Computed values

Q: What does HSE06 give for Mn_Zn in ordered Mg0.5Zn0.5Se [P-4m2] (an ordered alloy) (remark: this method missed its lab check)?
A: The only thermodynamically stable charge state is 0.00 e.

Task: estimate the r2SCAN+rVV10 with HSE06 band edges result for Be on Zn's site in ZnTe [F-43m].
Answer: only thermodynamically stable charge state 0.00 e

Task: estimate the DD-RSH-CAM result for Ba_Pb in tetragonal lead titanate [P4mm].
Answer: only thermodynamically stable charge state 0.00 e

Task: estimate the r2SCAN+rVV10 with HSE06 band edges result for Sr_Ge in ordered GeSe0.75S0.25 [P-1] (an ordered alloy, on the 2i site with 1 S + 2 Se neighbours at a mean 2.53 Å).
Answer: only thermodynamically stable charge state 0.00 e